Calculated properties

Within DFT-PBE, NbW2Mo (space group Pmmm, orthorhombic) (+3.38% shear strain between [100] and [001]) is found to have an electronic DOS in a window of about ±0.2 eV centered on the Fermi energy of 0.419 states/eV per atom and a Fermi-surface average of vF of 7.688 10⁵ m/s.
Within DFT-PBE, Cu is found to have an electronic DOS in a window of about ±0.2 eV centered on the Fermi energy of 0.297 states/eV per atom and a Fermi-surface average of vF of 10.92 10⁵ m/s.
TiCrN2 (space group P4/mmm, tetragonal) was studied in revTPSS, where its electronic DOS in a window of about ±0.2 eV centered on the Fermi energy equals 0.310 states/eV per atom, its Fermi-surface average of vF equals 5.804 10⁵ m/s, its DOS spin polarization near EF equals -24.29 % and its maximum local spin moment equals 2.426 μ_B.
Within DFT-PBEsol, TiNiGe2Si2 (space group C2, monoclinic) (at 5 GPa) is found to have an electronic DOS in a window of about ±0.2 eV centered on the Fermi energy of 0.567 states/eV per atom.
PtAu (space group Pm-3m, cubic) was studied in DFT-r2SCAN, where its electronic DOS in a window of about ±0.2 eV centered on the Fermi energy equals 0.702 states/eV per atom, its Fermi-surface average of vF equals 4.557 10⁵ m/s and its total-energy difference E − E_P-6m2 equals 75.44 meV atom⁻¹.
Within DFT-PBE, Hf5C2N3 (space group C2/m) (-4.5% biaxial strain in the (001) plane) is found to have an electronic DOS in a window of about ±0.2 eV centered on the Fermi energy of 0.227 states/eV per atom, a strain energy per atom of 97.64 meV atom⁻¹ and a ⟨σ∥⟩ (tension positive) of -30.70 GPa.
Within DFT-PBEsol, VIr3 (space group I4/mmm, tetragonal) is found to have an electronic DOS in a window of about ±0.2 eV centered on the Fermi energy of 0.738 states/eV per atom and a Fermi-surface average of vF of 4.177 10⁵ m/s.
Within DFT-r2SCAN, Ti2Ag (space group I4/mmm, tetragonal) (at 1.5 GPa) is found to have an electronic DOS in a window of about ±0.2 eV centered on the Fermi energy of 0.621 states/eV per atom and a Fermi-surface average of vF of 3.636 10⁵ m/s.
Within PBE+D3(BJ)-ATM, ordered Na0.5Li0.5Te (space group P3m1, trigonal) (remark: doubtful) is found to have an electronic DOS in a window of about ±0.2 eV centered on the Fermi energy of 0.063 states/eV per atom.
ordered ZrGa1.5Al1.5 (space group I-4m2, tetragonal) (+1.6% biaxial strain in the (001) plane, other dimensions held) was studied in DFT-PBE, where its electronic DOS in a window of about ±0.2 eV centered on the Fermi energy equals 0.275 states/eV per atom.
Within DFT-PBE, NbMoN2 (space group P3m1, trigonal) (+2.25% shear strain between [1-100] and [0001]) is found to have an electronic DOS in a window of about ±0.2 eV centered on the Fermi energy of 0.337 states/eV per atom, a strain energy per atom of 3.735 meV atom⁻¹ and a shear stress τ of 5.043 GPa.
Pt3PdSi4 (space group Pm) (-1% uniaxial strain along [100]) was studied in DFT-PBE, where its electronic DOS in a window of about ±0.2 eV centered on the Fermi energy equals 0.242 states/eV per atom, its strain energy per atom equals 0.945 meV atom⁻¹ and its uniaxial stress σ (positive in tension) equals -1.967 GPa.
ordered In0.5GaAl0.5Se3 (space group R3, rhombohedral) (+1.6% biaxial strain in the (0001) plane, other dimensions held) was studied in DFT-PBEsol (remark: doubtful), where its electronic DOS in a window of about ±0.2 eV centered on the Fermi energy equals 0.017 states/eV per atom.
Within DFT (LDA), SnMoS2Te2 (space group P3m1) is found to have an electronic DOS in a window of about ±0.2 eV centered on the Fermi energy of 0.575 states/eV per atom.
TiSe2 (space group P42/nmc, tetragonal) (on the lattice of ZrSe2) was studied in GFN1-xTB (tight binding) (remark: doubtful), where its electronic DOS in a window of about ±0.2 eV centered on the Fermi energy equals 1.942 states/eV per atom.
Within DFT-PBEsol, MnFe2Co (space group Cmmm) is found to have an electronic DOS in a window of about ±0.2 eV centered on the Fermi energy of 1.256 states/eV per atom, a Fermi-surface average of vF of 2.469 10⁵ m/s, a DOS spin polarization near EF of 7.42 % and a maximum local spin moment of 2.369 μ_B.